alpha-GaN, complex of a Zn-for-Ga substitution and a Cd-for-Ga substitution, charge 0, spin 1, about C1 symmetry, nucleus: Ga with 4 N at 1.93 to 1.95 Å, 1.93 Å from the atom with the most spin, mean of 2 alike by HSE06 (remark: the sign means little, as η is near 1) -> ⁶⁹Ga quadrupole coupling constant -6.23 MHz, EFG asymmetry parameter η 0.93
beta-Ga2O3, Cd-for-Ga substitution, charge 0, spin 1/2, on the Ga site with 6 O at a mean 2.00 Å, about C1 symmetry, nucleus: Ga with 6 O at 1.94 to 2.03 Å, 2.02 Å from the atom with the most spin by DD-PBE0 on HSE06 geometries -> ⁶⁹Ga quadrupole coupling constant 11.4 MHz, atomic spin population (Voronoi partitioning) -0.005 electrons